Calculated properties

Cu [Fm-3m], substitutional-interstitial Ta-N pair (Ta on the Cu site), supercell of 108 sites, pair distance 4.11 Å, 1 shared host neighbour, N with 6 neighbouring Cu by PBEsol on rescaled r2SCAN geometries (remark: not checked against measurements; may not be converged with the k-mesh) => binding energy (positive if they attract) 0.024 eV
one Fe atom on an ideal, vacancy-free hexagonal bilayer SiO$_2$ film (free-standing) by HSE06+rVV10 on r2SCAN+rVV10 geometries (remark: the same calculation in r2SCAN+rVV10 missed its lab check) => binding energy (at its deepest site, against the free atom, positive if bound) -0.04 eV, energy relative to the free atom (at the transition state for passing through) 0.61 eV
one V atom on a free-standing octahedral (1T) ZrS$_2$ monolayer missing one S atom from its upper face by HSE06+rVV10 on r2SCAN+rVV10 geometries (remark: the same calculation in r2SCAN+rVV10 missed its lab check) => binding energy (at its deepest site, against the free atom, positive if bound) 3.55 eV, energy relative to the free atom (at the transition state for passing through) -1.46 eV, energy relative to an adatom on the pristine sheet (at its deepest site) -0.17 eV, energy relative to an adatom on the pristine sheet (at the transition state for passing through) 1.92 eV
lone gold atom on a free-standing one-layer GaSe membrane with one missing Se atom in the top face by HSE06+rVV10 on r2SCAN+rVV10 geometries (remark: the same calculation in r2SCAN+rVV10 missed its lab check) => binding energy (at its deepest site, against the free atom, positive if bound) 3.35 eV, energy relative to an adatom on the pristine sheet (at its deepest site) -2.57 eV
one Cu atom on free-standing monolayer 1H-MoS$_2$ with one S vacancy in the top face, under 2% biaxial tensile strain by HSE06+rVV10 on r2SCAN+rVV10 geometries (remark: the same calculation in r2SCAN+rVV10 missed its lab check) => binding energy (at its deepest site, against the free atom, positive if bound) 3.28 eV, energy relative to the free atom (at the transition state for passing through) 0.40 eV, energy relative to an adatom on the pristine sheet (at its deepest site) -1.65 eV, energy relative to an adatom on the pristine sheet (at the transition state for passing through) 2.04 eV
single Sc atom on freestanding pristine monolayer 1H-MoSe$_2$ by rev-vdW-DF2 on r2SCAN+rVV10 geometries (remark: the same calculation in r2SCAN+rVV10 missed its lab check; a lower state that displaces an atom of the sheet isn't counted) => binding energy (at its deepest site, against the free atom, positive if bound) 1.89 eV
single Ta atom on free-standing ML 1H-TaS$_2$ with one empty S column by RPBE on rev-vdW-DF2 geometries (remark: the same calculation in r2SCAN+rVV10 missed its lab check) => binding energy (at its deepest site, against the free atom, positive if bound) 6.55 eV, energy relative to the free atom (at the transition state for passing through) -4.45 eV, energy relative to an adatom on the pristine sheet (at its deepest site) -0.16 eV, energy relative to an adatom on the pristine sheet (at the transition state for passing through) 1.93 eV
one Ca atom on free-standing graphene with a trivacancy by r2SCAN+rVV10 (remark: this method missed its lab check) => binding energy (at its deepest site, against the free atom, positive if bound) 4.79 eV, energy relative to the free atom (at the transition state for passing through) -2.93 eV, energy relative to bulk Ca (at its deepest site) -2.55 eV, energy relative to bulk Ca (at the transition state for passing through) -0.69 eV, energy relative to an adatom on the pristine sheet (at its deepest site) -3.60 eV, energy relative to an adatom on the pristine sheet (at the transition state for passing through) -1.73 eV
one Cr atom on free-standing monolayer 1H-MoS2 with Re in place of one Mo by HSE06+rVV10 on r2SCAN+rVV10 geometries (remark: the same calculation in r2SCAN+rVV10 missed its lab check) => binding energy (at its deepest site, against the free atom, positive if bound) 1.35 eV, energy relative to an adatom on the pristine sheet (at its deepest site) -0.14 eV
one Ti atom on free-standing pristine monolayer h-BN, at 4% biaxial tension by r2SCAN+rVV10 (remark: this method missed its lab check) => binding energy (at its deepest site, against the free atom, positive if bound) 1.05 eV, energy relative to the free atom (at the transition state for passing through) 2.17 eV, energy relative to bulk Ti (at its deepest site) 3.83 eV, energy relative to bulk Ti (at the transition state for passing through) 7.04 eV
one Ti atom on a perfect GaSe monolayer without a substrate by r2SCAN+rVV10 (remark: this method missed its lab check; a lower state that displaces an atom of the sheet isn't counted) => binding energy (at its deepest site, against the free atom, positive if bound) 2.47 eV, energy relative to bulk Ti (at its deepest site) 2.41 eV
one Rh atom on free-standing monolayer 1H-MoS2 with one S vacancy in the upper face, at 6% biaxial tension by HSE06+rVV10 on r2SCAN+rVV10 geometries (remark: the same calculation in r2SCAN+rVV10 missed its lab check) => binding energy (at its deepest site, against the free atom, positive if bound) 4.72 eV, energy relative to the free atom (at the transition state for passing through) -3.80 eV, energy relative to an adatom on the pristine sheet (at its deepest site) -1.77 eV, energy relative to an adatom on the pristine sheet (at the transition state for passing through) -0.85 eV
lone Ta atom on a substrate-free h-BN monolayer with a four-atom hole left by taking out one N and its three nearest neighbours by HSE06+rVV10 on r2SCAN+rVV10 geometries (remark: the same calculation in r2SCAN+rVV10 missed its lab check) => binding energy (at its deepest site, against the free atom, positive if bound) 14.24 eV, energy relative to an adatom on the pristine sheet (at its deepest site) -13.55 eV
one Zn atom on free-standing pristine monolayer 1H-WS2 by r2SCAN+rVV10 (remark: this method missed its lab check) => binding energy (at its deepest site, against the free atom, positive if bound) 0.17 eV, energy relative to the free atom (at the transition state for passing through) 6.05 eV, energy relative to bulk Zn (at its deepest site) 1.52 eV, energy relative to bulk Zn (at the transition state for passing through) 7.74 eV
single Pd atom on suspended monolayer h-BN with a B monovacancy, 2% biaxial tension applied by RPBE on r2SCAN+rVV10 geometries (remark: the same calculation in r2SCAN+rVV10 missed its lab check) => binding energy (at its deepest site, against the free atom, positive if bound) 4.85 eV, energy relative to the free atom (at the transition state for passing through) -3.41 eV, energy relative to an adatom on the pristine sheet (at its deepest site) -4.29 eV, energy relative to an adatom on the pristine sheet (at the transition state for passing through) -2.84 eV
one W atom on free-standing monolayer 1T-HfSe2 with one Se vacancy in the upper face by HSE06+rVV10 on r2SCAN+rVV10 geometries (remark: the same calculation in r2SCAN+rVV10 missed its lab check) => binding energy (at its deepest site, against the free atom, positive if bound) 4.59 eV, energy relative to an adatom on the pristine sheet (at its deepest site) -0.54 eV